First-principles data

## orthorhombic C<sub>2</sub>O<sub>4</sub>Rb<sub>2</sub> in Pbam
DFT (r2SCAN) results
bulk elastic modulus: 32 GPa

## orthorhombic Al<sub>3</sub>In<sub>3</sub>S<sub>8</sub>Si in P222
DFT (PBEsol) results
ρ<sub>calc</sub>: 3.41 g/cm3
decomposition energy (negative if stable): 14 meV/atom